Computed values

Q: What does BEEF-vdW give for CdZrSi2O7 in C2 (-4.5% uniaxial strain along [100], other dimensions held)?
A: The reciprocal of the direction-averaged inverse hole effective mass is 2.239 m0.

Q: What does r2SCAN meta-GGA give for ordered Hg$_{0.5}$Zn$_{0.5}$Se$_{0.5}$Te$_{0.5}$ in #31 (uniaxial [100] strain of +1%, laterally clamped)?
A: The strain energy is 0.591 meV per atom and the uniaxial stress σ (positive in tension) is 0.723 GPa.

Q: What does r2SCAN meta-GGA give for ordered Cd$_{0.4}$Hg$_{0.6}$S$_{0.6}$Se$_{0.4}$ in #44?
A: The formation energy is -0.43 eV per atom.

Q: What does DFT (PBEsol) give for Y$_{2}$MnS$_{4}$ in #36 (opposite spins on successive (001) layers) (remark: doubtful: the gap is so narrow that the bands may be crossed or inverted)?
A: The calculated lowest direct band-gap energy E$_{dir}$ is 0.119 eV.

Task: estimate the HSE06+D3 result for C$_{14}$H$_{14}$Cl$_{2}$ZnN$_{2}$O in #2 (remark: doubtful).
Answer: reciprocal of the direction-averaged inverse hole effective mass 2.206 m0

Q: What does PET-OMat-S+D3(BJ) (machine-learned potential) give for In3GaSe4 in P3m1?
A: The formation energy is -0.49 eV per atom.

Q: What does MACE-MPA-0 (machine-learned potential) give for IrSn$_{2}$ in #140?
A: The formation energy is -0.23 eV per atom.

Q: What does HSE06 hybrid DFT give for Si$_{4}$AsN$_{3}$O$_{2}$ in #1 (P1 atomic arrangement with 46% mixed pairs)?
A: The calculated energy gap is 4.38 eV.

Task: estimate the WC result for Bi$_{2}$RuTiO$_{6}$ in #12 (external pressure of 4 GPa).
Answer: DOS within ~0.2 eV of E$_{F}$ 0.337 states/eV per atom

Task: estimate the PBE+U result for Sr$_{2}$TiCrO$_{6}$ in #1.
Answer: formation energy -3.07 eV per atom

Task: estimate the HSE06 hybrid DFT result for Al$_{2}$GeSe in #122 (ε$_{biax}$ = -1.6% in the (001) plane).
Answer: calculated energy gap 1.71 eV

Q: What does TASK give for ZnTiH$_{6}$ in #225 (remark: doubtful)?
A: The effective mass of electrons is 2.83 m0.

Q: What does HSE06 hybrid DFT give for Sc$_{2}$Al$_{3}$BN$_{6}$ in #146 (+3% biaxial strain parallel to (0001), zero out-of-plane strain)?
A: The effective mass of electrons is 1.39 m0.

Task: estimate the LAK result for Ba$_{2}$SH$_{2}$ in #139.
Answer: volume per atom 23.6 Å³ per atom

Task: estimate the DFT (PBEsol) result for Fe$_{4}$PtPdNi$_{2}$ in #65 (external pressure of 10 GPa).
Answer: volume per atom 11.6 Å³ per atom

Task: estimate the DFT (PBEsol) result for Nb2CoNi2Si4 in P3m1.
Answer: DOS within ~0.2 eV of E$_{F}$ 0.750 states/eV per atom, Hill shear modulus 56.95 GPa, VRH-averaged elastic modulus E 154.3 GPa, C$_{11}$ 242.3 GPa, C$_{12}$ 143.6 GPa and C$_{13}$ 141.5 GPa